DFT results

| formula | case | method | remark | result |
|---|---|---|---|---|
| C atom at the [1-210]-axis symmetric tilt grain boundary on the (10-13) plane of hcp Ru | one solute atom per 0.67 nm² | RPBE | only its sign in r2SCAN was checked against measurements | Rice-Wang ΔW_sep per solute, most favorable free-surface site on either side of the fracture (< 0 embrittling) -0.34 eV |
| Zn at the coincidence interface of Cu(111) with Ta-terminated WC-type TaN(0001) | one solute atom per 0.66 nm², matched at 4:3 surface cells, rotated by 30°, TaN strained by -0.6% and -0.6% | DFT-PBEsol | the same calculation in r2SCAN missed its lab check; an idealized interface, with no sites tried inside the TaN; the conductor would break within itself first | Rice-Wang ΔW_sep per solute, solute retained on the cleaved TaN surface (< 0 embrittling) -0.09 eV |
| cobalt at the coincidence-lattice interface of molybdenum (110) with the (0001) face of β-phase Si3N4 | one solute atom per 1.05 nm², matched at 15:2 surface cells, rotated by 19.5°, Si3N4 strained by 3.6% and 1.5% | DFT-r2SCAN | this method missed its lab check; an idealized interface, with no sites tried inside the Si3N4; includes a transfer of charge that parted faces wouldn't have | Rice-Wang ΔW_sep per solute, solute retained on the cleaved Si3N4 surface (< 0 embrittling) 0.16 eV; W_sep(segregated) − W_sep(clean) per unit area, solute on the Si3N4 fracture surface 0.02 J m-2 |
| Si at the Σ9 (114)[1-10] symmetric tilt grain boundary in fcc Rh | one solute atom per 1.23 nm² | DFT-r2SCAN | only its sign was checked against measurements; the host has moments that may be an artifact; the fracture surfaces are metastable | change in Griffith work of interfacial separation per solute atom (Rice-Wang, negative if embrittling), solute kept at the site where cleavage finds it -0.51 eV; work of separation with solute minus that without, per area (solute not moved to another surface site after cleavage) -0.07 J m-2 |
| manganese at the coincidence boundary joining the (110) planes of molybdenum and body-centred cubic tantalum | one solute atom per 0.63 nm², matched at 9:8 surface cells, rotated by 19.5°, Ta strained by 1.1% and 1.1% | DFT-PBEsol | the same calculation in r2SCAN missed its lab check; an idealized interface, with no sites tried inside the Ta; an atom of the conductor has entered the other material | change in ideal work of separation per segregant atom, Rice-Wang thermodynamic model, segregant on the Ta fracture surface (negative if embrittling) -0.10 eV |
| S_Al at the Σ5 (210)[001] STGB of CsCl-type NiAl | one solute atom per 0.73 nm² | DFT-PBEsol | not checked against measurements | Rice-Wang ΔW_sep per solute, most favorable free-surface site on either side of the fracture (< 0 embrittling) -1.85 eV |
| sulfur impurity at the CSL Σ9 (221)[1-10] symmetric tilt boundary in fcc copper | one solute atom per 0.77 nm² | DFT-r2SCAN | only its sign was checked against measurements | change in Griffith work of interfacial separation per solute atom (Rice-Wang, negative if embrittling), solute kept at the site where cleavage finds it -1.47 eV; work of separation with solute minus that without, per area (solute not moved to another surface site after cleavage) -0.31 J m-2 |
| fluorine impurity at the CSL Σ9 (114)[1-10] symmetric tilt boundary in fcc iridium | one solute atom per 1.25 nm² | DFT-r2SCAN | only its sign was checked against measurements; the parted cell's thin grains changed as it relaxed | change in Griffith work of interfacial separation per solute atom (Rice-Wang, negative if embrittling), solute kept at the site where cleavage finds it -1.21 eV; work of separation with solute minus that without, per area (solute not moved to another surface site after cleavage) -0.15 J m-2 |
| N at the coincidence interface between Rh(111) and N-terminated TiN(111) | one solute atom per 1.00 nm², matched at 16:13 surface cells, rotated by 13.9°, TiN strained by -0.4% and -0.4% | RPBE | the same calculation in r2SCAN missed its lab check; an idealized interface, with no sites tried inside the TiN | change in ideal work of separation per segregant atom, Rice-Wang thermodynamic model, segregant on the Rh fracture surface (negative if embrittling) -1.65 eV |
| Cu at the Mo(110)/α-Al2O3(0001) coincidence interface with Al-terminated α-Al2O3 | one solute atom per 0.77 nm², matched at 11:4 surface cells, rotated by 7.1°, Al2O3 strained by 2.4% and -3.9% | DFT-PBEsol | the same calculation in r2SCAN missed its lab check; an idealized interface, with no sites tried inside the Al2O3; the cell's two interfaces act on each other across the thin layer | change in ideal work of separation per segregant atom, Rice-Wang thermodynamic model, segregant on the Mo fracture surface (negative if embrittling) -0.13 eV |
| interstitial F at the Σ5 (310)[001] symmetric tilt grain boundary in RhAl with the CsCl structure | one solute atom per 0.84 nm² | DFT-r2SCAN | not checked against measurements | Rice-Wang ΔW_sep per solute, most favorable free-surface site on either side of the fracture (< 0 embrittling) -2.24 eV; change in work of separation per unit area (solute at its most stable site on either fracture surface) -0.43 J m-2; FS segregation energy of the solute from an interstitial site in bulk RhAl, minimum-energy site on either fracture surface (negative = bound) -5.44 eV |
| Ge at the Cu(111)/TiN(111) coincidence interface with N-terminated TiN | one solute atom per 0.66 nm², matched at 4:3 surface cells, rotated by 30°, TiN strained by -2.4% and -2.4% | RPBE | the same calculation in r2SCAN missed its lab check; an idealized interface, with no sites tried inside the TiN | change in ideal work of separation per segregant atom, Rice-Wang thermodynamic model, segregant on the Cu fracture surface (negative if embrittling) -0.67 eV |
| As in place of Si at the Σ3 (111)[1-10] symmetric tilt boundary of CaF2-structure NiSi2 | one solute atom per 0.88 nm² | DFT-r2SCAN | not checked against measurements | Rice-Wang ΔW_sep per solute, most favorable free-surface site on either side of the fracture (< 0 embrittling) -0.12 eV; change in work of separation per unit area (solute at its most stable site on either fracture surface) -0.02 J m-2; surface binding energy of the solute with respect to a substitutional site in bulk NiSi2, most stable site on either fracture surface, negative for binding -1.21 eV |
| P_Ni substitutional defect at the (110) twin boundary in MnP-type NiSi | one solute atom per 0.68 nm² | RPBE | not checked against measurements; the fracture surfaces are metastable | Rice-Wang ΔW_sep per solute, most favorable free-surface site on either side of the fracture (< 0 embrittling) -2.65 eV |
| Zn at the Mo(001)/TiN(001) coincidence interface | one solute atom per 0.79 nm², matched at 8:9 surface cells, rotated by 45°, TiN strained by -0.7% and -0.7% | RPBE | the same calculation in r2SCAN missed its lab check; an idealized interface, with no sites tried inside the TiN | Rice-Wang ΔW_sep per solute, solute retained on the cleaved TiN surface (< 0 embrittling) 1.97 eV |
| O interstitial segregant at the (101)[010] symmetrical tilt grain boundary in CuAl2 (θ phase) | one solute atom per 0.92 nm² | DFT-r2SCAN | not checked against measurements; a lower structure of the clean boundary exists | change in Griffith work of interfacial separation per solute atom (Rice-Wang, negative if embrittling), solute kept at the site where cleavage finds it 0.46 eV; work of separation with solute minus that without, per area (solute not moved to another surface site after cleavage) 0.08 J m-2; interstitial-solute surface segregation energy, bulk CuAl2 reference, as-cleaved solute position (negative for favorable segregation) -0.09 eV |
| Al3Sc(111)/α-quartz SiO2(0001) CSL heterointerface (O-terminated SiO2) with interstitial H | one solute atom per 0.87 nm², matched at 3:4 surface cells, rotated by 30°, SiO2 strained by 1.7% and 1.7% | DFT-PBEsol | the same calculation in r2SCAN missed its lab check; an idealized interface, with no sites tried inside the SiO2; the partner has distorted; a lower structure may exist; the conductor would break within itself first; the fracture surfaces are metastable; the bare oxygen-rich face may have a lower form | Rice-Wang ΔW_sep per solute, solute retained on the cleaved Al3Sc surface (< 0 embrittling) -0.05 eV |
| interstitial C at the coincidence interface of B20 CoSi(001) with bcc Ta(110) | one solute atom per 1.15 nm², matched at 6:15 surface cells, rotated by 1°, Ta strained by 2.7% and -3.2% | DFT-r2SCAN | this method missed its lab check; an idealized interface, with no sites tried inside the Ta; the host has moments that may be an artifact; the interface was relaxed in a higher electronic state; the conductor would break within itself first | Rice-Wang ΔW_sep per solute, solute retained on the cleaved CoSi surface (< 0 embrittling) 2.40 eV; W_sep(segregated) − W_sep(clean) per unit area, solute on the CoSi fracture surface 0.33 J m-2 |
| Cl at a Σ3(110) twist GB in bcc Mo | one solute atom per 0.84 nm² | DFT-r2SCAN | only its sign was checked against measurements | change in Griffith work of interfacial separation per solute atom (Rice-Wang, negative if embrittling), solute kept at the site where cleavage finds it -4.49 eV; work of separation with solute minus that without, per area (solute not moved to another surface site after cleavage) -0.85 J m-2 |
| chlorine at the coincidence-lattice interface between the (110) face of Mo and the (0001) face of Ti | one solute atom per 1.05 nm², matched at 15:14 surface cells, rotated by 0.4°, Ti strained by 1.4% and -0.6% | DFT-r2SCAN | this method missed its lab check; an idealized interface, with no sites tried inside the Ti; the partner has distorted; a lower, rearranged form isn't counted; the host has moments that may be an artifact | change in ideal work of separation per segregant atom, Rice-Wang thermodynamic model, segregant on the Mo fracture surface (negative if embrittling) -4.33 eV; change in work of separation per unit area (solute on the Mo fracture surface) -0.66 J m-2 |
| O at the W(001)/TiN(001) coincidence interface | one solute atom per 0.80 nm², matched at 8:9 surface cells, rotated by 45°, TiN strained by -0.2% and -0.2% | RPBE | the same calculation in r2SCAN missed its lab check; an idealized interface, with no sites tried inside the TiN | change in ideal work of separation per segregant atom, Rice-Wang thermodynamic model, segregant on the W fracture surface (negative if embrittling) -1.68 eV |
| S substituting for Sc at the coincidence interface of Al3Sc(111) with Ti(0001) | one solute atom per 0.87 nm², matched at 1:4 surface cells, rotated by 0°, Ti strained by -1.6% and -1.6% | DFT-r2SCAN | this method missed its lab check; an idealized interface, with no sites tried inside the Ti; the conductor would break within itself first | Rice-Wang ΔW_sep per solute, solute retained on the cleaved Al3Sc surface (< 0 embrittling) 0.43 eV; W_sep(segregated) − W_sep(clean) per unit area, solute on the Al3Sc fracture surface 0.08 J m-2 |
| copper at the coincidence-lattice interface of rhodium (111) with the tantalum-terminated (0001) face of WC-type TaN | one solute atom per 1.00 nm², matched at 16:13 surface cells, rotated by 13.9°, TaN strained by 1.5% and 1.5% | DFT-r2SCAN | this method missed its lab check; an idealized interface, with no sites tried inside the TaN; the host has moments that may be an artifact; the conductor would break within itself first | change in ideal work of separation per segregant atom, Rice-Wang thermodynamic model, segregant on the Rh fracture surface (negative if embrittling) -0.20 eV; change in work of separation per unit area (solute on the Rh fracture surface) -0.03 J m-2 |
| Cu at the coincidence interface of Ir(111) with β-Si3N4(0001) | one solute atom per 1.60 nm², matched at 25:3 surface cells, rotated by 30°, Si3N4 strained by 3.2% and 3.2% | DFT-PBEsol | the same calculation in r2SCAN missed its lab check; an idealized interface, with no sites tried inside the Si3N4; includes a transfer of charge that parted faces wouldn't have | Rice-Wang ΔW_sep per solute, solute retained on the cleaved Si3N4 surface (< 0 embrittling) 1.06 eV |